First-principles data

We ran r2SCAN+rVV10 on MnAlTe4 [P2/m] and found that its (ρλ)_max (worst transport axis) is 77.3 ×10⁻¹⁶ Ω m².
We ran r2SCAN meta-GGA on Y$_5$Pd$_6$ [Cmmm] and found that its (ρλ)_max (worst transport axis) is 23.9 ×10⁻¹⁶ Ω m².
When Mg$_3$Sc$_2$TaN$_6$ [C2/m] is calculated with r2SCAN meta-GGA, the (ρλ)_max (worst transport axis) is 28.9 ×10⁻¹⁶ Ω m².
We ran r2SCAN meta-GGA on Y$_3$CuAg$_2$ [P4/mmm] and found that its (ρλ)_max (worst transport axis) is 14.7 ×10⁻¹⁶ Ω m².
When Ba$_8$Ni$_2$Au [C2/m] is calculated with r2SCAN meta-GGA, the (ρλ)_max (worst transport axis) is 56.2 ×10⁻¹⁶ Ω m².
When Ca$_5$Zn$_2$Sb [I4/mcm] is calculated with r2SCAN meta-GGA, the (ρλ)_max (worst transport axis) is 44.5 ×10⁻¹⁶ Ω m² and the spin polarization of the current is -22 %.
When CaLa$_3$Au$_4$ [I4/mmm] is calculated with r2SCAN meta-GGA, the (ρλ)_max (worst transport axis) is 15.3 ×10⁻¹⁶ Ω m².
We ran r2SCAN meta-GGA on TiVMnN [I4mm] and found that its (ρλ)_max (worst transport axis) is 25.3 ×10⁻¹⁶ Ω m² and its spin polarization of the current is 10 %.
We ran r2SCAN meta-GGA on Ce$_3$Ru$_4$Al$_{12}$ [P6$_3$/mmc] and found that its (ρλ)_max (worst transport axis) is 113 ×10⁻¹⁶ Ω m².
We ran r2SCAN meta-GGA on Y8Ag2Zn [C2/m] and found that its (ρλ)_max (worst transport axis) is 42.4 ×10⁻¹⁶ Ω m² and its spin polarization of the current is 4 %.
We ran r2SCAN+rVV10 on Bi4SbS7 [Cm] and found that its (ρλ)_max (worst transport axis) is 116 ×10⁻¹⁶ Ω m².
We ran r2SCAN meta-GGA on Ca$_4$Pd$_2$Zn$_3$ [C2/m] and found that its (ρλ)_max (worst transport axis) is 25.3 ×10⁻¹⁶ Ω m².
When Sr₂NiRuO₆ [P4/mnc] is calculated with r2SCAN+U, the (ρλ)_max (worst transport axis) is 37.9 ×10⁻¹⁶ Ω m² and the spin polarization of the current is 100 %.
We ran r2SCAN meta-GGA on CrTa6C3S6 [C2/m] and found that its (ρλ)_max (worst transport axis) is 83.9 ×10⁻¹⁶ Ω m².
We ran r2SCAN meta-GGA on PdAu$_2$O$_4$ [P4/ncc] and found that its (ρλ)_max (worst transport axis) is 118 ×10⁻¹⁶ Ω m².
When BaPtCuIn$_5$ [Imm2] is calculated with r2SCAN meta-GGA, the (ρλ)_max (worst transport axis) is 27.0 ×10⁻¹⁶ Ω m².
When orthorhombic Co$_2$Si is calculated with r2SCAN meta-GGA, the (ρλ)_max (worst transport axis) is 24.0 ×10⁻¹⁶ Ω m² and the spin polarization of the current is 28 %.
We ran r2SCAN meta-GGA on Zr$_6$IrC$_4$ [Cmcm] and found that its (ρλ)_max (worst transport axis) is 64.6 ×10⁻¹⁶ Ω m².
When Mg4PtSn [C2/c] is calculated with r2SCAN meta-GGA, the (ρλ)_max (worst transport axis) is 28.3 ×10⁻¹⁶ Ω m².
When ZrPd$_4$Zn$_5$ [P4/mmm] is calculated with r2SCAN meta-GGA, the (ρλ)_max (worst transport axis) is 28.5 ×10⁻¹⁶ Ω m².
We ran r2SCAN meta-GGA on BaRh$_2$Ga$_5$ [Immm] and found that its (ρλ)_max (worst transport axis) is 22.0 ×10⁻¹⁶ Ω m².
We ran r2SCAN meta-GGA on Zr$_4$Sn$_2$CN [P$\bar{3}$m1] and found that its (ρλ)_max (worst transport axis) is 37.9 ×10⁻¹⁶ Ω m².
We ran r2SCAN meta-GGA on SbAs$_3$ [Pmm2] and found that its (ρλ)_max (worst transport axis) is 142 ×10⁻¹⁶ Ω m².
We ran r2SCAN meta-GGA on Y6MgIn5 [Cmmm] and found that its (ρλ)_max (worst transport axis) is 37.7 ×10⁻¹⁶ Ω m².
When La$_2$Cu$_4$ZnAl$_3$ [P$\bar{4}$m2] is calculated with r2SCAN meta-GGA, the (ρλ)_max (worst transport axis) is 19.2 ×10⁻¹⁶ Ω m².
When Li$_3$U$_2$PuS$_6$ [C2/m] is calculated with r2SCAN meta-GGA, the (ρλ)_max (worst transport axis) is 254 ×10⁻¹⁶ Ω m² and the spin polarization of the current is 100 %.
We ran r2SCAN meta-GGA on CaSc$_5$Ga$_6$ [C2/m] and found that its (ρλ)_max (worst transport axis) is 23.7 ×10⁻¹⁶ Ω m².
When Y$_3$Mg$_7$ [C2/m] is calculated with r2SCAN meta-GGA, the (ρλ)_max (worst transport axis) is 29.5 ×10⁻¹⁶ Ω m².
When Y$_2$CoZn [Amm2] is calculated with r2SCAN meta-GGA, the (ρλ)_max (worst transport axis) is 45.1 ×10⁻¹⁶ Ω m².
We ran r2SCAN meta-GGA on ZrNbPt$_4$ [C2/m] and found that its (ρλ)_max (worst transport axis) is 21.1 ×10⁻¹⁶ Ω m².
When Fe$_4$Ni [Fmmm] is calculated with r2SCAN meta-GGA, the (ρλ)_max (worst transport axis) is 10.4 ×10⁻¹⁶ Ω m² and the spin polarization of the current is 52 %.
We ran r2SCAN meta-GGA on Nb$_4$Sn$_2$C [Pbam] and found that its (ρλ)_max (worst transport axis) is 30.2 ×10⁻¹⁶ Ω m².